Computed values

Q: What does B3LYP-D4/C-PCM with 12 explicit outer waters give for aqueous [Co(C2H7NO)(H2O)4]³⁺ (octahedral, singlet, ligand bound by 1 alcohol OH and 1 amine N, protonated at coordinated alcohol O; ligand, in any protonation state: ethanolamine)?
A: The mean bond length from Co to the ligand's alcohol OH is 1.926 Å, the mean length of the Co–N bonds to the ligand's amine donors is 1.933 Å, the mean Co–O(water) bond distance is 1.922 Å, the H-bond count with outer waters (solute as donor) is 10 and the number of HOH···solute hydrogen bonds from the outer waters is 0.00.